Simulation summary

At the PBEsol+D3(BJ) level, CsRb3Sr2Ca2As4 (space group Fmm2) (remark: doubtful: it includes the strain energy of another functional's geometry) shows an alloy formation enthalpy from the P-4m2 parent compounds Rb2SrCaAs2 and Cs2SrCaAs2 of 1.351 meV atom⁻¹.